With HSE06, we obtain for the (Sc$_{\mathrm{Al}}$–Y$_{\mathrm{Al}}$) defect complex in wurtzite aluminium nitride (charge -1, spin 1/2, about C1 symmetry, nucleus: Sc with 4 N at 2.04 to 2.11 Å, part of the defect and with the most spin) (remark: transition-metal guests' couplings missed their lab check; the orbital term is left out, and may be large) an isotropic ⁴⁵Sc hyperfine coupling a of 58.7 MHz and an axial ⁴⁵Sc hyperfine coupling b (A∥ = a + 2b) of 33.7 MHz.

With HSE06, we obtain for the (C$_{\mathrm{O}}$–Sc$_{\mathrm{Hf}}$) defect complex in baddeleyite-type hafnium dioxide (charge 0, spin 1/2, on the O site with 3 Hf at a mean 2.08 Å, about C1 symmetry, nucleus: Sc with 6 O at 2.11 to 2.22 Å and 1 C at 2.29 Å, part of the defect, 2.29 Å from the atom with the most spin) (remark: transition-metal guests' couplings missed their lab check) an isotropic ⁴⁵Sc hyperfine coupling a of 8.92 MHz and an axial ⁴⁵Sc hyperfine coupling b (A∥ = a + 2b) of 3.08 MHz.